First-principles data

When the initial uptake of MoCl5 after the inhibitor hexafluoroacetylacetone (enol) (100 Pa; a full layer wherever it stays) on bare W(110) vs. amorphous Si3N4, NH2 and NH densities 4.3 and 4.3 nm⁻² (precursor pressure at the surface 10 Pa) is calculated with transition-state theory on r2SCAN+rVV10 (no better than guessing on published processes) (remark: this method missed its lab check on sticking probabilities; first steps on ideal surfaces, not a film's selectivity; one patch of a glass that a learned potential made; the slab has a lower form; this approach missed its lab check on selectivity; uptake on Si3N4 is rough; uptake on W(110) may be too high), the base-10 logarithm of the uptake rate on W(110) relative to Si3N4 at 250 °C is 11.2 and the base-10 logarithm of the uptake rate on W(110) relative to Si3N4 at 400 °C is 9.9.